First-principles data

TiWN2 [P3m1, #156], neutral Ti-site vacancy (VTi) (site 2 of 2), 32-atom cell, from the pure elements
functional: rev-vdW-DF2
remark: doubtful: it includes the strain energy of another functional's geometry
formation energy E_f: 3.2 eV

Ca2Pt4ZnSi3 [P-4m2, #115], neutral Pt-site vacancy (VPt) (site 1 of 3), 40-atom cell, from the pure elements
functional: PET-MAD-S 1.6 (machine-learned potential)
formation energy E_f: 1.6 eV

La3GeN [C2/m, #12], neutral H interstitial defect (H_{i}), 30-atom cell, from the pure elements
functional: r2SCAN+SOC
remark: doubtful: it includes the strain energy of another functional's geometry
formation energy E_f: -0.2 eV

Ba2ZnAsSb [P21/m], neutral Ba vacancy (3-fold site), 30-atom cell, from the pure elements
functional: GGA-PBEsol
remark: doubtful: it relaxed to a cell whose proportions differ from the given one's by over 8%
formation energy E_f: 4.5 eV

IrB3 [P63/mmc], neutral B vacancy (6-fold site), 32-atom cell, Ir-rich
functional: MACE-MPA-0 (machine-learned potential)
formation energy E_f: 1.0 eV

Al3PAsSb [C222, #21], neutral Sb-site vacancy (VSb) (site 2 of 2), 72-atom cell, from the pure elements
functional: HSE
remark: doubtful: it includes the strain energy of another functional's geometry
formation energy E_f: 2.7 eV

K3TaSeTe3 [R3m], neutral Te-on-Ta antisite, 32-atom cell, from the pure elements
functional: vdW-DF-cx
remark: doubtful: it includes the strain energy of another functional's geometry
formation energy E_f: 2.0 eV

In2Al3N5 [C2, #5], neutral N-site vacancy (VN) (next to 3 Al and 1 In), 30-atom cell, from the pure elements
functional: LDA
remark: doubtful: it includes the strain energy of another functional's geometry
formation energy E_f: 5.2 eV